Computed values

r2SCAN meta-GGA gives GaIn2Y6 (P-62m) an Y 4d partial density of states at the Fermi level per eV per Y atom of 0.69, an In 5s partial density of states at the Fermi level per eV per In atom of 0.015, an In 5p partial density of states at the Fermi level per eV per In atom of 0.32, a Ga 4s partial density of states at the Fermi level per eV per Ga atom of 0.006 and a Ga 4p partial density of states at the Fermi level per eV per Ga atom of 0.31.
r2SCAN+rVV10 predicts that Ba2PdBi2 (C2/m) has a Ba 5d partial density of states at the Fermi level per eV per Ba atom of 0.40, a Pd 4d partial density of states at the Fermi level per eV per Pd atom of 0.23, a Bi 6s partial density of states at the Fermi level per eV per Bi atom of 0.034 and a Bi 6p partial density of states at the Fermi level per eV per Bi atom of 0.53.
r2SCAN meta-GGA gives GaIrCoFe (F-43m) a Fe 3d partial density of states at the Fermi level per eV per Fe atom of 0.059, a Co 3d partial density of states at the Fermi level per eV per Co atom of 0.12, an Ir 5d partial density of states at the Fermi level per eV per Ir atom of 0.21, a Ga 4s partial density of states at the Fermi level per eV per Ga atom of 0.025 and a Ga 4p partial density of states at the Fermi level per eV per Ga atom of 0.15.
r2SCAN meta-GGA gives CaZn2 (Imma) a Ca 3d partial density of states at the Fermi level per eV per Ca atom of 0.59 and a Zn 3d partial density of states at the Fermi level per eV per Zn atom of 0.005.
r2SCAN meta-GGA gives Pt5Y (P6/mmm) an Y 4d partial density of states at the Fermi level per eV per Y atom of 0.24 and a Pt 5d partial density of states at the Fermi level per eV per Pt atom of 0.62.
r2SCAN+rVV10 gives Ta2MoS6 (C2/m) a Ta 5d partial density of states at the Fermi level per eV per Ta atom of 0.26, a Mo 4d partial density of states at the Fermi level per eV per Mo atom of 0.84 and a S 3p partial density of states at the Fermi level per eV per S atom of 0.14.
r2SCAN+rVV10 gives PuU3Cs4S8 (R-3m) a U 6d partial density of states at the Fermi level per eV per U atom of 0.13, a U 5f partial density of states at the Fermi level per eV per U atom of 0.45, a Pu 6d partial density of states at the Fermi level per eV per Pu atom of 0.14, a Pu 5f partial density of states at the Fermi level per eV per Pu atom of 0.52 and a S 3p partial density of states at the Fermi level per eV per S atom of 0.023.
r2SCAN meta-GGA gives RuRhYb2O6 (C2/m) an Yb 5d partial density of states at the Fermi level per eV per Yb atom of 0.044, an Yb 4f partial density of states at the Fermi level per eV per Yb atom of 3.23, a Rh 4d partial density of states at the Fermi level per eV per Rh atom of 0.27, a Ru 4d partial density of states at the Fermi level per eV per Ru atom of 0.95 and an O 2p partial density of states at the Fermi level per eV per O atom of 0.11.
r2SCAN meta-GGA gives La3Fe2C6 (P21/m) a La 5d partial density of states at the Fermi level per eV per La atom of 0.19, a La 4f partial density of states at the Fermi level per eV per La atom of 0.067, a Fe 3d partial density of states at the Fermi level per eV per Fe atom of 0.79 and a C 2p partial density of states at the Fermi level per eV per C atom of 0.077.
r2SCAN meta-GGA predicts that LaMgPd5P2 (P4/mmm) has a La 5d partial density of states at the Fermi level per eV per La atom of 0.27, a La 4f partial density of states at the Fermi level per eV per La atom of 0.036, a Pd 4d partial density of states at the Fermi level per eV per Pd atom of 0.17 and a P 3p partial density of states at the Fermi level per eV per P atom of 0.18.
r2SCAN meta-GGA predicts that La6Co3Cu (P21/m) has a La 5d partial density of states at the Fermi level per eV per La atom of 0.65, a La 4f partial density of states at the Fermi level per eV per La atom of 0.061, a Co 3d partial density of states at the Fermi level per eV per Co atom of 0.22 and a Cu 3d partial density of states at the Fermi level per eV per Cu atom of 0.043.
r2SCAN meta-GGA gives Cr6BC3 (Amm2) a Cr 3d partial density of states at the Fermi level per eV per Cr atom of 0.77, a B 2p partial density of states at the Fermi level per eV per B atom of 0.10 and a C 2p partial density of states at the Fermi level per eV per C atom of 0.084.
r2SCAN meta-GGA gives ScHf4NbSi4 (P4/m) a Sc 3d partial density of states at the Fermi level per eV per Sc atom of 1.31, a Hf 5d partial density of states at the Fermi level per eV per Hf atom of 0.77, a Nb 4d partial density of states at the Fermi level per eV per Nb atom of 0.81 and a Si 3p partial density of states at the Fermi level per eV per Si atom of 0.11.
r2SCAN meta-GGA predicts that Sn4Zr2HfSb2 (C2) has a Hf 5d partial density of states at the Fermi level per eV per Hf atom of 0.48, a Zr 4d partial density of states at the Fermi level per eV per Zr atom of 0.54, a Sn 5s partial density of states at the Fermi level per eV per Sn atom of 0.041, a Sn 5p partial density of states at the Fermi level per eV per Sn atom of 0.19, a Sb 5s partial density of states at the Fermi level per eV per Sb atom of 0.038 and a Sb 5p partial density of states at the Fermi level per eV per Sb atom of 0.16.
r2SCAN meta-GGA predicts that AlAuMoTi (Pmmm) has a Ti 3d partial density of states at the Fermi level per eV per Ti atom of 0.65, a Mo 4d partial density of states at the Fermi level per eV per Mo atom of 1.04, an Au 5d partial density of states at the Fermi level per eV per Au atom of 0.093 and an Al 3p partial density of states at the Fermi level per eV per Al atom of 0.16.
r2SCAN+rVV10 predicts that Ba2IrPdN (P4/mmm) has a Ba 5d partial density of states at the Fermi level per eV per Ba atom of 0.43, an Ir 5d partial density of states at the Fermi level per eV per Ir atom of 0.50, a Pd 4d partial density of states at the Fermi level per eV per Pd atom of 0.34 and a N 2p partial density of states at the Fermi level per eV per N atom of 0.22.